## atomic O adsorbed on Ru(10-15) precovered with 1.2 dmbd per nm², 1.69 nm² cell, dmbd: 2,3-dimethylbutadiene
rev-vdW-DF2 results
shortest adsorbate-to-substrate O–Ru bond distance: 1.89 angstrom